| Crystal | Symmetry | Case | Functional | Result |
|---|---|---|---|---|
| Sb3AsN4O4 | P1 | - | mBJ | hole mass (harmonic mean over directions) 3.193 m_e |
| Ga2AgSe4 | P-42m | lithium replacing silver, 1 in every 4 substituted | LDA | density of states within about 0.4 eV of the Fermi level 0.419 states/eV per atom |
| AlYGe | I4/mmm | gallium replacing aluminum, 1 in every 10 substituted | HSE06 | density of states within about 0.4 eV of the Fermi level 0.361 states/eV per atom |
| Ni6In2N | Fm-3m | - | SevenNet-0 (machine-learned potential) | bulk modulus 188 GPa |
| NiYP2 | I-4m2 | (100) facet, slab thickness = 3.8 Å | PBEsol+DMFT | computed band gap 0.00 eV |
| SnGeSi4 | I-4m2 | antimony replacing tin, 1 in every 5 substituted | MACE-MPA-0 (machine-learned potential) | substitution energy 0.15 eV |
| Cd6S2Se3Te | P31m | (10-10) facet, slab thickness = 19.3 Å | HSE06 | electron affinity 4.18 eV |
| ZnBa2 | I4/mmm | - | PET-OMat-S (machine-learned potential) | volume 43.8 Å³ per atom |